{"compound": "WNa4Se4S", "space_group": "No. 129", "method": "r2SCAN", "ρ [g/cm3]": 3.81, "energy relative to competing phases [meV/atom]": 172, "E_coh [eV atom⁻¹]": 3.37}
{"compound": "Ca3Zr4As3", "space_group": "P4/nbm", "method": "r2SCAN", "ρ [g/cm3]": 4.83, "energy relative to competing phases [meV/atom]": 149, "E_coh [eV atom⁻¹]": 4.64, "DOS at the Fermi level [per eV per atom]": 0.56}